Simulation summary

compound, space group, case, functional, result
triclinic PbGe5Si10, No. 1, -, PET-MAD-S 1.6 (machine-learned potential), G_Hill 45.18 GPa; isotropic Young's modulus in the Voigt–Reuss–Hill (VRH) scheme 113.1 GPa
tetragonal ordered InP0.5As0.5, No. 115, under biaxial strain of +1.2% in the (001) plane, PET-MAD-S 1.6+D3(BJ) (machine-learned potential), volume per atom 26.9 Å^3/atom
cubic perovskite RbZnF3, Pm-3m, +2% biaxial strain in the (110) plane, DFT-PBEsol, effective mass of electrons 0.42 mₑ
tetragonal Ge4C, No. 119, -, PET-OMat-S (machine-learned potential), bulk modulus B0 84 GPa
trigonal TiCr3Al2C2, No. 156, uniaxial strain ε = -2.4% along [11-20], PET-OMAD-S (machine-learned potential), strain energy 5.573 meV/atom; uniaxial normal stress (compression negative) -6.794 GPa
WSeTe, -, "sheet, +1% biaxial strain in its plane", Stillinger-Weber (force field), strain energy 2.608 meV/atom; avg. in-plane σ2D (tension > 0) 1.215 N/m
rhombohedral SrZnS2, No. 166, -, DFT-PBE, D_calc 4.135 g/cc; average nearest-neighbor distance 2.728 Å; lattice constant a 3.975 Å; lattice constant c 19.12 Å; mean distance between the strontium site and the 6 closest atoms 2.950 Å
TiNb3C2N2, P3m1, -, PET-OMat-S (machine-learned potential), volume per atom 11.2 Å^3/atom